DFT-r2SCAN predicts that Fe3Co (P-1, no. 2) has an electronic DOS at the Fermi energy of 0.32 per eV per atom. DFT-r2SCAN gives YMn2Si2 (I4/mmm, no. 139) an electronic DOS at the Fermi energy of 0.38 per eV per atom.